α-cristobalite SiO2(101) with single silanols (one OH per surface Si) at 4.9 per nm², reaction O-GaMe2* + O3 → O-GaMe(OOOMe)* (oxidant's insertion; following O-H* + GaMe3 → O-GaMe2* + CH4; the grafted Ga is bonded to one O and one OH of the surface), slab model with a 1.63 nm² lateral cell | ωB97M-V//r2SCAN+rVV10 (remark: not checked against measurements; a higher saddle may lie on the way; a lower path may exist; one determinant describes ozone poorly; the saddle covers only a later part of the step; the saddle may be that of another motion) | reaction barrier referenced to the starting point of the path: 0.03 eV | ETS − E(separated reactants): -0.42 eV